Calculated properties

Calculations on Al2ClF5 (I4/mmm, No. 139) with r2SCAN meta-GGA (remark: doubtful: the cell and its end members may not have kept one structure) yield a ΔE_mix vs. Pm-3m AlF3 and Pm-3m AlCl3 of 84.95 meV atom⁻¹.